one-shot HSE06 on r2SCAN+rVV10 orbitals and geometries run on free-standing HfO2 slab (parent phase: monoclinic P21/c, orientation: (-111), cation layers: 5), surface oxygen replaced by fluorine (2 F per O), 2 O exchanged per side per 44 Å² (remark: not checked against measurements; the k-mesh can miss a band edge) finished: ionisation energy I (mean of top and bottom faces) = 9.10 eV, χ (mean of both faces) = 3.20 eV, theoretical band-gap energy (counting any surface states) = 5.9 eV